PBE0-D3(BJ)//ωB97X-D3(BJ) predicts that the gas-phase dissociative ionization e⁻ + AlMe2(NCO) → AlMe(NCO)⁺ + CH3 + 2 e⁻ (remark: not checked against measurements) has a thermochemical threshold Eth(0 K) of 10.33 eV.